Simulation summary

Task: estimate the r²SCAN result for neutral antisite Cu on the Ni sublattice (5-fold site) in Ca-Ni-Cu-Ga compound Ca₂Ni₃CuGa₄ (P4̄m2, No. 115) (30 atoms/cell).
Answer: mean outward shift of the defect site's first shell of neighbours 0.035 Å and largest shift of a host atom 0.257 Å